Q: What does r2SCAN meta-GGA give for Ca6GaAl in I4/mmm (remark: metallic, and in good metals electrons carry most of the heat)?
A: The ratio of bulk to shear moduli (K/G) is 1.44, the longitudinal acoustic velocity is 4.79 km s⁻¹, the transverse sound velocity is 2.87 km s⁻¹, the average speed of sound is 3.18 km s⁻¹, the θ_D is 293 K and the minimum lattice contribution to the thermal conductivity is 0.56 W/(m·K).

Task: estimate the r2SCAN meta-GGA result for GdNi4P2 in P42/mnm (remark: metallic, and in good metals electrons carry most of the heat).
Answer: ratio of bulk to shear moduli (K/G) 2.13, longitudinal acoustic velocity 5.88 km s⁻¹, transverse sound velocity 3.16 km s⁻¹, average speed of sound 3.53 km s⁻¹, θ_D 448 K and minimum lattice contribution to the thermal conductivity 1.2 W/(m·K)

Q: What does r2SCAN meta-GGA give for the calcium nickel aluminum silicide CaNiAlSi2 in I-4m2 (remark: metallic, and in good metals electrons carry most of the heat)?
A: The ratio of bulk to shear moduli (K/G) is 1.54, the longitudinal acoustic velocity is 7.18 km s⁻¹, the transverse sound velocity is 4.23 km s⁻¹, the average speed of sound is 4.69 km s⁻¹, the θ_D is 550 K and the minimum lattice contribution to the thermal conductivity is 1.3 W/(m·K).

Task: estimate the r2SCAN+rVV10 result for C12H10N2PtS2 in C2/c.
Answer: ratio of bulk to shear moduli (K/G) 2.62, longitudinal acoustic velocity 2.72 km s⁻¹, transverse sound velocity 1.37 km s⁻¹, average speed of sound 1.54 km s⁻¹, θ_D 207 K and minimum lattice contribution to the thermal conductivity 0.62 W/(m·K)

Task: estimate the r2SCAN meta-GGA result for MnGa2Se4 in I-4.
Answer: ratio of bulk to shear moduli (K/G) 1.82, longitudinal acoustic velocity 3.75 km s⁻¹, transverse sound velocity 2.11 km s⁻¹, average speed of sound 2.35 km s⁻¹, θ_D 238 K and minimum lattice contribution to the thermal conductivity 0.52 W/(m·K)

Q: What does r2SCAN meta-GGA give for the Sc-Ag-Au compound Sc2AgAu in Fm-3m (remark: metallic, and in good metals electrons carry most of the heat)?
A: The ratio of bulk to shear moduli (K/G) is 2.66, the longitudinal acoustic velocity is 4.32 km s⁻¹, the transverse sound velocity is 2.16 km s⁻¹, the average speed of sound is 2.42 km s⁻¹, the θ_D is 268 K and the minimum lattice contribution to the thermal conductivity is 0.66 W/(m·K).

Task: estimate the r2SCAN meta-GGA result for NdTaO4 in P21/c.
Answer: ratio of bulk to shear moduli (K/G) 3.05, longitudinal acoustic velocity 5.20 km s⁻¹, transverse sound velocity 2.49 km s⁻¹, average speed of sound 2.79 km s⁻¹, θ_D 352 K and minimum lattice contribution to the thermal conductivity 1.0 W/(m·K)

Task: estimate the r2SCAN meta-GGA result for Cu3Nb(PO4)4 in Pm.
Answer: ratio of bulk to shear moduli (K/G) 1.18, longitudinal acoustic velocity 5.03 km s⁻¹, transverse sound velocity 3.17 km s⁻¹, average speed of sound 3.49 km s⁻¹, θ_D 459 K and minimum lattice contribution to the thermal conductivity 1.2 W/(m·K)

Q: What does r2SCAN+rVV10 give for the strontium rhodium silicide Sr2RhSi in R3m (remark: metallic, and in good metals electrons carry most of the heat)?
A: The ratio of bulk to shear moduli (K/G) is 3.49, the longitudinal acoustic velocity is 3.31 km s⁻¹, the transverse sound velocity is 1.51 km s⁻¹, the average speed of sound is 1.70 km s⁻¹, the θ_D is 160 K and the minimum lattice contribution to the thermal conductivity is 0.35 W/(m·K).

Q: What does r2SCAN meta-GGA give for the Zr-V-Al compound Zr2V3Al in R-3m (remark: metallic, and in good metals electrons carry most of the heat)?
A: The ratio of bulk to shear moduli (K/G) is 2.14, the longitudinal acoustic velocity is 5.42 km s⁻¹, the transverse sound velocity is 2.91 km s⁻¹, the average speed of sound is 3.25 km s⁻¹, the θ_D is 372 K and the minimum lattice contribution to the thermal conductivity is 0.93 W/(m·K).

Task: estimate the r2SCAN meta-GGA result for Ba2Sr6PdAu in Fm-3m (remark: metallic, and in good metals electrons carry most of the heat).
Answer: ratio of bulk to shear moduli (K/G) 1.74, longitudinal acoustic velocity 2.94 km s⁻¹, transverse sound velocity 1.68 km s⁻¹, average speed of sound 1.87 km s⁻¹, θ_D 153 K and minimum lattice contribution to the thermal conductivity 0.27 W/(m·K)

Task: estimate the r2SCAN+U result for SrCrSn(PO4)3 in R-3.
Answer: ratio of bulk to shear moduli (K/G) 1.08, longitudinal acoustic velocity 5.85 km s⁻¹, transverse sound velocity 3.77 km s⁻¹, average speed of sound 4.14 km s⁻¹, θ_D 526 K and minimum lattice contribution to the thermal conductivity 1.4 W/(m·K)